{"compound": "gallium nitride (GaN)", "system": "F_i–In_Ga, charge 0, spin 1/2, about C1 symmetry, nucleus: Ga with 4 N at 1.93 to 1.99 Å and 1 F at 2.01 Å, 1.99 Å from the atom with the most spin", "method": "HSE", "remark": "this charge is never the stable one; the isotropic part lacks core polarization", "⁶⁹Ga A-tensor eigenvalue of least magnitude [MHz]": -56.6, "intermediate-magnitude principal value of the ⁶⁹Ga hyperfine tensor [MHz]": -57.0, "largest-magnitude principal value of the ⁶⁹Ga hyperfine tensor [MHz]": -61.2}
{"compound": "β-gallium oxide", "space_group": "No. 12", "system": "Li_Ga–Al_Ga, charge +1, spin 3/2, on the Ga site with 4 O at a mean 1.84 Å and the Ga site with 6 O at a mean 2.00 Å, about C1 symmetry, nucleus: Ga with 4 O at 1.82 to 1.89 Å, 3.64 Å from the atom with the most spin", "method": "HSE", "remark": "the ground state is unsure; the isotropic part lacks core polarization", "⁶⁹Ga A-tensor eigenvalue of least magnitude [MHz]": -25.4, "intermediate-magnitude principal value of the ⁶⁹Ga hyperfine tensor [MHz]": -26.4, "largest-magnitude principal value of the ⁶⁹Ga hyperfine tensor [MHz]": -26.8}
{"compound": "gallium arsenide (GaAs)", "system": "H_i–Mg_Ga, charge -1, spin 1/2, about Cs symmetry, nucleus: Ga with 4 As at 2.41 to 2.47 Å, 4.86 Å from the atom with the most spin", "method": "HSE", "remark": "this charge is never the stable one; not fully relaxed; the isotropic part lacks core polarization", "⁶⁹Ga A-tensor eigenvalue of least magnitude [MHz]": 190, "intermediate-magnitude principal value of the ⁶⁹Ga hyperfine tensor [MHz]": 191, "largest-magnitude principal value of the ⁶⁹Ga hyperfine tensor [MHz]": 206}